Calculations on AlTe (space group P6_3/mmc, hexagonal) with HSE06+D3 yield a formation energy of -0.4 eV atom⁻¹.